{"compound": "CuRe2(NH3)4O8", "space_group": "P-1, triclinic", "method": "r2SCAN+rVV10", "electron effective mass mn* (density of states) [m₀]": 5.7, "Nc at 300 K [per cm³]": 3.4e+20, "energy separation to the next conduction band of the same spin [eV]": 0.57, "opposite-spin CB edge relative to the overall CB minimum [eV]": 0.66, "hole effective mass mh* [m₀]": 8.2, "mh* (DOS) [m₀]": 11}
{"compound": "UCrGa2", "space_group": "P2_1/m, monoclinic", "method": "DFT (r2SCAN)", "E_f [eV per atom]": -0.2}
{"compound": "Ca3Au4Zn4", "space_group": "Immm, orthorhombic", "method": "DFT (r2SCAN)", "average Bader charge of Ca [e]": 1.43, "average Bader charge of Au [e]": -1.24, "average Bader charge of Zn [e]": 0.17}
{"compound": "ordered LaNi2Sn0.5Ge1.5", "space_group": "P-4m2, tetragonal", "method": "DFT (r2SCAN)", "R(450 nm) [%]": 39, "R(550 nm) [%]": 46, "R(633 nm) [%]": 48, "R(650 nm) [%]": 48}
{"compound": "Ho6Cu16Al7", "space_group": "Fm-3m, cubic", "method": "DFT (r2SCAN)", "average Bader charge of Ho [e]": 1.42, "average Bader charge of Cu [e]": -0.98, "average Bader charge of Al [e]": 1.06}
{"compound": "La3PdGa10", "space_group": "Pmmm, orthorhombic", "method": "DFT (r2SCAN)", "mean imaginary part of the interband dielectric function from 800 to 2500 nm": 35}
{"compound": "LaYAg3", "space_group": "Cmcm, orthorhombic", "method": "DFT (r2SCAN)", "NN Ag–Ag separation [Å]": 2.74, "dNN(Y–Ag) [Å]": 3.05, "dNN(La–Ag) [Å]": 3.29}
{"compound": "Nb2CuZn", "space_group": "P4/mmm, tetragonal", "method": "DFT (r2SCAN)", "E_f [eV per atom]": 0.0}